Calculated properties

diplatinum silicide in #157, substitutional lithium on the silicon site (Li_Si) (9-fold site), 1 in every 9 substituted by SCAN+rVV10 => average DOS within approximately ±0.4 eV of the Fermi level 0.325 states/eV per atom